Computed values

[r2SCAN meta-GGA] Hf3ZrTiSe10 (Cm), sheet, 2 layers: ionization potential = 5.7 eV